Calculated properties

With ωB97M-V/SMD//B3LYP-D4 with no outer waters, we obtain for the [WO3(C2H4NO2)2]²⁻ anion in water (distorted octahedral, singlet, ligand bound by 2 amine N and 1 carboxyl O; ligand, in any protonation state: glycinate) a WBI(W–O_carboxyl) of 0.33, a lowest Wiberg bond order from W to the ligand's amine N of 0.26, a max WBI(W–N_amine) to the ligand of 0.30, a lowest W–oxo Wiberg bond index of 1.43 and a max WBI(W–O_oxo) of 1.46. Calculations on the second intermediate in the aqueous cleavage of the Zr-O bond of ZrF3-OSi(OH)3 (a cluster model of a silicate of Zr) by HF2⁻ (3 further explicit waters, etchant at 1 mol/L, a path on which the metal first binds the new group; at this point: with the bond whole and a new group other than water on the metal) with B3LYP-D4/C-PCM yield a Zr–O distance to the leaving group of 2.055 Å.